r2SCAN+rVV10 predicts that GeLa4Te3 (I4/mmm) has a formation energy from the elements of -1.7 eV per atom.